Calculations on the gas-phase ion-pair formation e⁻ + InCl2(OSiH3) → InCl2⁻ + SiH3O⁺ (rearranged) + e⁻ with B2GP-PLYP-D3(BJ)//ωB97X-D3(BJ) (remark: not checked against measurements) yield a thermochemical threshold energy at 0 K of 6.49 eV.

With r²SCAN-D4//ωB97X-D3(BJ), we obtain for the gas-phase dissociative ionization e⁻ + tBu-amd → CH3CNC(CH3)3⁺ + NtBu + 2 e⁻ (parent molecule: the neutral radical of the N,N'-di-tert-butylacetamidinato ligand) (remark: not checked against measurements) a thermochemical threshold energy at 0 K of 8.43 eV.

With PBE0-D3(BJ)//ωB97X-D3(BJ), we obtain for the gas-phase dissociative electron attachment e⁻ + AlMe2(OSiH3) → AlMe(OSiH3) + CH3⁻ (remark: not checked against measurements) a thermochemical threshold energy at 0 K of 3.45 eV.

Calculations on the gas-phase ion-pair formation e⁻ + GaHEt2 → GaHEt⁺ + C2H5⁻ + e⁻ with PBE0-D3(BJ)//ωB97X-D3(BJ) (remark: not checked against measurements) yield a thermochemical threshold energy at 0 K of 9.58 eV.

Calculations on the CClI₂⁻ + Cl dissociation channel of electron attachment to an isolated CCl₂I₂ molecule with ωB97M-V//ωB97X-D3(BJ) (remark: not checked against measurements) yield a thermochemical threshold energy at 0 K of 0.60 eV.

Calculations on the gas-phase ion-pair formation e⁻ + TiF(NMe2) → Ti(NMe2)⁺ + F⁻ + e⁻ with r²SCAN-D4//ωB97X-D3(BJ) (remark: not checked against measurements) yield a thermochemical threshold energy at 0 K of 9.15 eV.

With CCSD(T)//ωB97X-D3(BJ), we obtain for the gas-phase dissociative electron attachment e⁻ + SiH2(OH) → SiH(OH)⁻ + H (remark: not checked against measurements) a thermochemical threshold energy at 0 K of 2.04 eV.

Calculations on the gas-phase dissociative ionization e⁻ + HfMeF → HfMe⁺ + F + 2 e⁻ with PBE0-D3(BJ)//ωB97X-D3(BJ) (remark: not checked against measurements; the spin-orbit correction may lower a closed shell slightly too much) yield a thermochemical threshold energy at 0 K of 13.02 eV.

With CCSD(T)//ωB97X-D3(BJ), we obtain for the gas-phase dissociative electron attachment e⁻ + SiFBrI2 → SiBrI2⁻ + F (remark: not checked against measurements) a thermochemical threshold energy at 0 K of 3.05 eV.

With CCSD(T)//ωB97X-D3(BJ), we obtain for the gas-phase dissociative electron attachment e⁻ + InEt3 → InEt2 + C2H5⁻ (remark: not checked against measurements) a thermochemical threshold energy at 0 K of 2.70 eV.

With CCSD(T)//ωB97X-D3(BJ), we obtain for the gas-phase dissociative electron attachment e⁻ + InMe2(NMe2) → InMe2 + NMe2⁻ (remark: not checked against measurements) a thermochemical threshold energy at 0 K of 2.29 eV.

Calculations on the electron-induced ion-pair dissociation of gaseous CH₂FCF₂ into CH₂F⁺ and CF₂⁻ (parent molecule: 1,1,2-trifluoroethyl radical) with CCSD(T)//ωB97X-D3(BJ) (remark: not checked against measurements) yield a thermochemical threshold energy at 0 K of 11.19 eV.